According to PBEsol, a vacancy–carbon defect pair (V_Al–C_i) in Al3Zr4 [P6/mmm] (in a hole beside the vacant site) (remark: not checked against measurements) has a formation energy relative to that of off-center C on Al's site of 0.03 eV, a defect formation energy relative to the lowest-energy C site at the Zr-rich limit where a native defect becomes spontaneous of 0.69 eV, a defect formation energy relative to the lowest-energy C site at the Al-rich limit where a native defect becomes spontaneous of 2.28 eV and a relative formation energy of C (most stable site = 0) at chemical potentials midway between the two limits of 1.49 eV.